First-principles data

AuAl2 in Fm-3m, free-standing 1.06 nm thick (110) film, 5 atomic layers, 300 K, current along [001] | r²SCAN (remark: not checked against measurements) | ballistic-limit G/W (chemical potential shift Δμ = -0.2 eV) 9.99 G₀/nm | ballistic-limit G/W (chemical potential shift Δμ = -0.1 eV) 9.51 G₀/nm | ballistic-limit G/W (chemical potential shift Δμ = +0.1 eV) 8.28 G₀/nm | ballistic-limit G/W (chemical potential shift Δμ = +0.2 eV) 7.77 G₀/nm
CuAl2 in I4/mcm, free-standing 4.8 nm thick (110) film, 45 atomic layers, both faces Al-terminated and cut 1.35 Å above the next Al layer, 300 K, current along [1-1-1] | PBEsol on rescaled r2SCAN geometries (remark: not checked against measurements) | width-normalized ballistic conductance 49.0 G₀/nm | specific ballistic conductance G_b/A 0.788 ×10¹⁵ S/m² | Sharvin conductance per unit area relative to the bulk value 0.801 | (σ/τ)/(σ/τ)_bulk at equal constant τ 0.651
titanium trialuminide (Al₃Ti) in I4/mmm, freestanding 2.97 nm thick membrane with (112) surface orientation, made, D0₂₂ (tI8) phase, 13-atomic-layer film, temperature 300 K, current flowing along [11̄0] | PBEsol on rescaled r2SCAN geometries (remark: not checked against measurements; functionals differ widely on its moments) | width-normalized ballistic conductance 12.4 G₀/nm | specific ballistic conductance G_b/A 0.325 ×10¹⁵ S/m² | Sharvin conductance per unit area relative to the bulk value 0.663 | (σ/τ)/(σ/τ)_bulk at equal constant τ 0.404
tantalum(III) nitride (TaN) in Fm3̄m, freestanding 2.92 nm thick membrane with (111) surface orientation, made, 23 atomic planes, both outermost planes Ta, [101̄] transport at 300 K | RPBE on rescaled r2SCAN geometries (remark: not checked against measurements) | width-normalized ballistic conductance 34.9 G₀/nm | specific ballistic conductance G_b/A 0.918 ×10¹⁵ S/m² | Sharvin conductance per unit area relative to the bulk value 0.568 | (σ/τ)/(σ/τ)_bulk at equal constant τ 0.386
metallic silver (Ag) in Fm3̄m, freestanding 1.19 nm thick membrane with (111) surface orientation, made, slab of 5 atomic layers, ordered F adlayer (6.9 atoms/nm²) on the top surface, 300 K, transport along [12̄1] | RPBE on rescaled r2SCAN geometries (remark: not checked against measurements) | width-normalized ballistic conductance 10.9 G₀/nm | specific ballistic conductance G_b/A 0.693 ×10¹⁵ S/m² | Sharvin conductance per unit area relative to the bulk value 0.836 | (σ/τ)/(σ/τ)_bulk at equal constant τ 0.702 | G_bal/G_bal,clean along the same crystal direction 0.820
OsAl in Pm3̄m, freestanding 0.43 nm thick membrane with (111) surface orientation, made, 5 atomic planes, both outermost planes Al, [12̄1] transport at 300 K | PBEsol on rescaled r2SCAN geometries (remark: not checked against measurements; functionals differ widely on its moments) | width-normalized ballistic conductance 5.72 G₀/nm | specific ballistic conductance G_b/A 1.03 ×10¹⁵ S/m² | Sharvin conductance per unit area relative to the bulk value 0.743 | (σ/τ)/(σ/τ)_bulk at equal constant τ 0.472
rhenium (Re) in P6₃/mmc, freestanding 1.12 nm thick membrane with (0001) surface orientation, made, conduction along [11̄00] at 300 K, 5 atomic planes thick | RPBE on rescaled r2SCAN geometries (remark: not checked against measurements) | ballistic-limit G/W (chemical potential shift Δμ = -0.2 eV) 17.2 G₀/nm | ballistic-limit G/W (chemical potential shift Δμ = -0.1 eV) 17.8 G₀/nm | ballistic-limit G/W (chemical potential shift Δμ = +0.1 eV) 18.5 G₀/nm | ballistic-limit G/W (chemical potential shift Δμ = +0.2 eV) 18.7 G₀/nm
osmium monosilicide (OsSi) in Pm3̄m, freestanding 0.42 nm thick membrane with (110) surface orientation, made, conduction along [11̄0] at 300 K, 2 atomic planes thick | r²SCAN (remark: not checked against measurements) | ballistic-limit G/W (chemical potential shift Δμ = -0.2 eV) 6.12 G₀/nm | ballistic-limit G/W (chemical potential shift Δμ = -0.1 eV) 6.02 G₀/nm | ballistic-limit G/W (chemical potential shift Δμ = +0.1 eV) 7.11 G₀/nm | ballistic-limit G/W (chemical potential shift Δμ = +0.2 eV) 6.81 G₀/nm
Ti in P63/mmc, free-standing 0.67 nm thick (10-11) film, 6 atomic layers, both faces Ti-terminated and cut 0.37 Å above the next layer, 300 K, current along [1-210] | RPBE on rescaled r2SCAN geometries (remark: not checked against measurements; functionals differ widely on its moments) | ballistic-limit G/W (chemical potential shift Δμ = -0.2 eV) 4.38 G₀/nm | ballistic-limit G/W (chemical potential shift Δμ = -0.1 eV) 4.67 G₀/nm | ballistic-limit G/W (chemical potential shift Δμ = +0.1 eV) 3.67 G₀/nm | ballistic-limit G/W (chemical potential shift Δμ = +0.2 eV) 3.68 G₀/nm
cobalt monosilicide (CoSi) in P2₁3, freestanding 0.66 nm thick membrane with (100) surface orientation, made, 12 atomic layers, Co/Si termination on both surfaces, each cut 0.87 Å above the next Co/Si layer, ordered Cl adlayer on the top surface at 5.2 atoms/nm², T = 300 K, transport along the higher-conductance in-plane <100> direction | PBEsol on rescaled r2SCAN geometries (remark: not checked against measurements; a lower magnetic state may have been missed; functionals differ widely on its moments) | ballistic-limit G/W (chemical potential shift Δμ = -0.2 eV) 2.37 G₀/nm | ballistic-limit G/W (chemical potential shift Δμ = -0.1 eV) 1.97 G₀/nm | ballistic-limit G/W (chemical potential shift Δμ = +0.1 eV) 4.14 G₀/nm | ballistic-limit G/W (chemical potential shift Δμ = +0.2 eV) 3.26 G₀/nm
zirconium trialuminide (Al₃Zr) in I4/mmm, freestanding 1.08 nm thick membrane with (001) surface orientation, made, D0_23, 7-layer slab, both surfaces Al-terminated, cut 2.14 Å above the underlying Al/Zr layer, T = 300 K, transport along [110] | PBEsol + non-self-consistent spin-orbit coupling on rescaled r2SCAN geometries (remark: not checked against measurements) | ballistic-limit G/W (chemical potential shift Δμ = -0.2 eV) 7.80 G₀/nm | ballistic-limit G/W (chemical potential shift Δμ = -0.1 eV) 8.32 G₀/nm | ballistic-limit G/W (chemical potential shift Δμ = +0.1 eV) 7.26 G₀/nm | ballistic-limit G/W (chemical potential shift Δμ = +0.2 eV) 7.58 G₀/nm
PtAl in P2₁3, freestanding 0.73 nm thick membrane with (100) surface orientation, made, 6 atomic layers, Al/Pt termination on both surfaces, each cut 0.92 Å above the next Al/Pt layer, ordered Cl adlayer on the top surface at 4.2 atoms/nm², T = 300 K, transport along the higher-conductance in-plane <100> direction | RPBE on rescaled r2SCAN geometries (remark: not checked against measurements) | width-normalized ballistic conductance 3.71 G₀/nm | specific ballistic conductance G_b/A 0.388 ×10¹⁵ S/m² | Sharvin conductance per unit area relative to the bulk value 1.67 | (σ/τ)/(σ/τ)_bulk at equal constant τ 1.58 | G_bal/G_bal,clean along the same crystal direction 0.793
palladium monosilicide (PdSi) in Pnma, freestanding 1.84 nm thick membrane with (001) surface orientation, made, atomic layers: 24, termination: Si on Pd (both faces), unrelaxed first interlayer spacing: 0.73 Å, temperature: 300 K, current direction: [010] | RPBE on rescaled r2SCAN geometries (remark: not checked against measurements) | width-normalized ballistic conductance 11.4 G₀/nm | specific ballistic conductance G_b/A 0.476 ×10¹⁵ S/m² | Sharvin conductance per unit area relative to the bulk value 0.980 | (σ/τ)/(σ/τ)_bulk at equal constant τ 0.811
zirconium disilicide (ZrSi₂) in Cmcm, freestanding 0.99 nm thick membrane with (010) surface orientation, made, atomic layers: 6, termination: Si on Zr (both faces), unrelaxed first interlayer spacing: 2.14 Å, temperature: 300 K, current direction: [001] | RPBE on rescaled r2SCAN geometries (remark: not checked against measurements) | width-normalized ballistic conductance 10.6 G₀/nm | specific ballistic conductance G_b/A 0.821 ×10¹⁵ S/m² | Sharvin conductance per unit area relative to the bulk value 2.16 | (σ/τ)/(σ/τ)_bulk at equal constant τ 1.47
tungsten silicide (WSi₂) in I4/mmm, freestanding 1.14 nm thick membrane with (110) surface orientation, made, slab of 5 atomic layers, ordered Cl adlayer (5.6 atoms/nm²) on the top surface, 300 K, transport along [11̄0] | PBEsol on rescaled r2SCAN geometries (remark: not checked against measurements) | width-normalized ballistic conductance 6.58 G₀/nm | specific ballistic conductance G_b/A 0.449 ×10¹⁵ S/m² | Sharvin conductance per unit area relative to the bulk value 3.27 | (σ/τ)/(σ/τ)_bulk at equal constant τ 1.59 | G_bal/G_bal,clean along the same crystal direction 0.948
iridium monosilicide (IrSi) in Pnma, freestanding 0.83 nm thick membrane with (101) surface orientation, made, atomic layers: 12, termination: Ir on Si (both faces), unrelaxed first interlayer spacing: 0.21 Å, temperature: 300 K, current direction: [010] | RPBE on rescaled r2SCAN geometries (remark: not checked against measurements; functionals differ widely on its moments) | width-normalized ballistic conductance 7.53 G₀/nm | specific ballistic conductance G_b/A 0.695 ×10¹⁵ S/m² | Sharvin conductance per unit area relative to the bulk value 1.03 | (σ/τ)/(σ/τ)_bulk at equal constant τ 0.763
molybdenum monophosphide (MoP) in P6̄m2, freestanding 1.13 nm thick membrane with (112̄0) surface orientation, made, slab of 7 atomic layers, ordered H adlayer (5.6 atoms/nm²) on the top surface, 300 K, transport along [0001] | PBEsol on rescaled r2SCAN geometries (remark: not checked against measurements; functionals differ widely on its moments) | width-normalized ballistic conductance 7.36 G₀/nm | specific ballistic conductance G_b/A 0.507 ×10¹⁵ S/m² | Sharvin conductance per unit area relative to the bulk value 0.669 | (σ/τ)/(σ/τ)_bulk at equal constant τ 0.259 | majority-spin fraction of the ballistic conductance 54 %
diplatinum silicide (Pt₂Si) in I4/mmm, freestanding 0.41 nm thick membrane with (112) surface orientation, made, conduction along [111̄] at 300 K, 2 atomic planes thick | PBEsol on rescaled r2SCAN geometries (remark: not checked against measurements) | ballistic-limit G/W (chemical potential shift Δμ = -0.2 eV) 5.65 G₀/nm | ballistic-limit G/W (chemical potential shift Δμ = -0.1 eV) 5.68 G₀/nm | ballistic-limit G/W (chemical potential shift Δμ = +0.1 eV) 6.03 G₀/nm | ballistic-limit G/W (chemical potential shift Δμ = +0.2 eV) 5.83 G₀/nm
nickel (Ni) in Fm3̄m, freestanding 0.4 nm thick membrane with (111) surface orientation, made, conduction along [101̄] at 300 K, 2 atomic planes thick | GGA-PBEsol (remark: not checked against measurements) | ballistic-limit G/W (chemical potential shift Δμ = -0.2 eV) 9.41 G₀/nm | ballistic-limit G/W (chemical potential shift Δμ = -0.1 eV) 9.30 G₀/nm | ballistic-limit G/W (chemical potential shift Δμ = +0.1 eV) 9.72 G₀/nm | ballistic-limit G/W (chemical potential shift Δμ = +0.2 eV) 9.88 G₀/nm
cobalt metal (Co) in P6₃/mmc, freestanding 1.1 nm thick membrane with (112̄0) surface orientation, made, conduction along [0001] at 300 K, 9 atomic planes thick | GGA-PBEsol (remark: not checked against measurements; a lower magnetic state may have been missed) | ballistic-limit G/W (chemical potential shift Δμ = -0.2 eV) 14.1 G₀/nm | ballistic-limit G/W (chemical potential shift Δμ = -0.1 eV) 15.1 G₀/nm | ballistic-limit G/W (chemical potential shift Δμ = +0.1 eV) 15.8 G₀/nm | ballistic-limit G/W (chemical potential shift Δμ = +0.2 eV) 16.0 G₀/nm
tantalum disilicide (TaSi₂) in P6₂22, freestanding 1.09 nm thick membrane with (0001) surface orientation, made, conduction along [112̄0] at 300 K, 5 atomic planes thick | PBEsol + non-self-consistent spin-orbit coupling on rescaled r2SCAN geometries (remark: not checked against measurements) | ballistic-limit G/W (chemical potential shift Δμ = -0.2 eV) 6.91 G₀/nm | ballistic-limit G/W (chemical potential shift Δμ = -0.1 eV) 7.56 G₀/nm | ballistic-limit G/W (chemical potential shift Δμ = +0.1 eV) 8.86 G₀/nm | ballistic-limit G/W (chemical potential shift Δμ = +0.2 eV) 7.94 G₀/nm
wolfram (W) in Im3̄m, freestanding 1.12 nm thick membrane with (110) surface orientation, made, slab of 5 atomic layers, ordered N adlayer (7 atoms/nm²) on the top surface, 300 K, transport along [11̄1̄] | PBEsol + non-self-consistent spin-orbit coupling on rescaled r2SCAN geometries (remark: not checked against measurements) | ballistic-limit G/W (chemical potential shift Δμ = -0.2 eV) 11.3 G₀/nm | ballistic-limit G/W (chemical potential shift Δμ = -0.1 eV) 11.4 G₀/nm | ballistic-limit G/W (chemical potential shift Δμ = +0.1 eV) 11.5 G₀/nm | ballistic-limit G/W (chemical potential shift Δμ = +0.2 eV) 11.5 G₀/nm
copper (Cu) in Fm3̄m, freestanding 1.14 nm thick membrane with (110) surface orientation, made, slab of 9 atomic layers, ordered Cl adlayer (5.5 atoms/nm²) on the top surface, 300 K, transport along [001] | r²SCAN (remark: not checked against measurements) | width-normalized ballistic conductance 11.8 G₀/nm | specific ballistic conductance G_b/A 0.806 ×10¹⁵ S/m² | Sharvin conductance per unit area relative to the bulk value 0.728 | (σ/τ)/(σ/τ)_bulk at equal constant τ 0.555 | G_bal/G_bal,clean along the same crystal direction 0.837
hafnium(III) nitride (HfN) in Fm3̄m, freestanding 1.13 nm thick membrane with (100) surface orientation, made, conduction along [001] at 300 K, 5 atomic planes thick | RPBE on rescaled r2SCAN geometries (remark: not checked against measurements) | ballistic-limit G/W (chemical potential shift Δμ = -0.2 eV) 12.8 G₀/nm | ballistic-limit G/W (chemical potential shift Δμ = -0.1 eV) 13.2 G₀/nm | ballistic-limit G/W (chemical potential shift Δμ = +0.1 eV) 13.0 G₀/nm | ballistic-limit G/W (chemical potential shift Δμ = +0.2 eV) 13.4 G₀/nm
tantalum(IV) carbide (TaC) in Fm3̄m, freestanding 0.63 nm thick membrane with (110) surface orientation, made, conduction along [001] at 300 K, 4 atomic planes thick | PBEsol + non-self-consistent spin-orbit coupling on rescaled r2SCAN geometries (remark: not checked against measurements) | ballistic-limit G/W (chemical potential shift Δμ = -0.2 eV) 4.80 G₀/nm | ballistic-limit G/W (chemical potential shift Δμ = -0.1 eV) 5.13 G₀/nm | ballistic-limit G/W (chemical potential shift Δμ = +0.1 eV) 5.60 G₀/nm | ballistic-limit G/W (chemical potential shift Δμ = +0.2 eV) 5.32 G₀/nm
niobium monophosphide (NbP) in I4₁md, freestanding 0.66 nm thick membrane with (112) surface orientation, made, 6-atomic-layer slab with inequivalent surfaces, ordered H overlayer adsorbed on the Nb-terminated top at a coverage of 3.4 atoms nm⁻², current in the [11̄0] direction at 300 K | PBEsol on rescaled r2SCAN geometries (remark: not checked against measurements) | ballistic-limit G/W (chemical potential shift Δμ = -0.2 eV) 1.78 G₀/nm | ballistic-limit G/W (chemical potential shift Δμ = -0.1 eV) 2.22 G₀/nm | ballistic-limit G/W (chemical potential shift Δμ = +0.1 eV) 3.88 G₀/nm | ballistic-limit G/W (chemical potential shift Δμ = +0.2 eV) 3.88 G₀/nm
Ru₂Al₃ in I4/mmm, freestanding 0.22 nm thick membrane with (110) surface orientation, made, 1 atom thick, at 300 K, current in the [11̄1̄] direction | RPBE on rescaled r2SCAN geometries (remark: not checked against measurements) | width-normalized ballistic conductance 2.39 G₀/nm | specific ballistic conductance G_b/A 0.841 ×10¹⁵ S/m² | Sharvin conductance per unit area relative to the bulk value 2.61 | (σ/τ)/(σ/τ)_bulk at equal constant τ 2.61 | percentage of ballistic conductance from the spin channel that dominates transport 50 %
Pt in Fm-3m, free-standing 1.13 nm thick (111) film, 5 atomic layers, with 7.5 H atoms/nm² adsorbed in an ordered layer on the top face, 300 K, current along [10-1] | PBEsol + non-self-consistent spin-orbit coupling (remark: not checked against measurements) | ballistic-limit G/W (chemical potential shift Δμ = -0.2 eV) 20.3 G₀/nm | ballistic-limit G/W (chemical potential shift Δμ = -0.1 eV) 21.1 G₀/nm | ballistic-limit G/W (chemical potential shift Δμ = +0.1 eV) 16.7 G₀/nm | ballistic-limit G/W (chemical potential shift Δμ = +0.2 eV) 15.1 G₀/nm
Pd2Si in P-62m, free-standing 0.19 nm thick (0001) film, 1 atomic layer, both faces Pd/Si-terminated and cut 1.75 Å above the next Pd/Si layer, 300 K, current along [1-100] | RPBE on rescaled r2SCAN geometries (remark: not checked against measurements) | width-normalized ballistic conductance 3.12 G₀/nm | specific ballistic conductance G_b/A 1.22 ×10¹⁵ S/m² | Sharvin conductance per unit area relative to the bulk value 3.45 | (σ/τ)/(σ/τ)_bulk at equal constant τ 4.07
niobium disilicide (NbSi₂) in P6₂22, freestanding 1.32 nm thick membrane with (0001) surface orientation, made, conduction along [112̄0] at 300 K, 6 atomic planes thick | RPBE on rescaled r2SCAN geometries (remark: not checked against measurements) | width-normalized ballistic conductance 7.64 G₀/nm | specific ballistic conductance G_b/A 0.446 ×10¹⁵ S/m² | Sharvin conductance per unit area relative to the bulk value 1.26 | (σ/τ)/(σ/τ)_bulk at equal constant τ 0.886
Ta2N in P-3m1, free-standing 1.87 nm thick (01-11) film, 24 atomic layers, both faces Ta-terminated and cut 0.18 Å above the next N layer, 300 K, current along [11-2-3] | PBEsol on rescaled r2SCAN geometries (remark: not checked against measurements) | ballistic-limit G/W (chemical potential shift Δμ = -0.2 eV) 10.9 G₀/nm | ballistic-limit G/W (chemical potential shift Δμ = -0.1 eV) 12.1 G₀/nm | ballistic-limit G/W (chemical potential shift Δμ = +0.1 eV) 15.0 G₀/nm | ballistic-limit G/W (chemical potential shift Δμ = +0.2 eV) 16.0 G₀/nm
NiSi in Pnma, free-standing 3 nm thick (010) film, 18 atomic layers, with 3.5 N atoms/nm² adsorbed in an ordered layer on the top face, 300 K, current along [001] | RPBE on rescaled r2SCAN geometries (remark: not checked against measurements) | ballistic-limit G/W (chemical potential shift Δμ = -0.2 eV) 12.9 G₀/nm | ballistic-limit G/W (chemical potential shift Δμ = -0.1 eV) 13.4 G₀/nm | ballistic-limit G/W (chemical potential shift Δμ = +0.1 eV) 13.7 G₀/nm | ballistic-limit G/W (chemical potential shift Δμ = +0.2 eV) 14.5 G₀/nm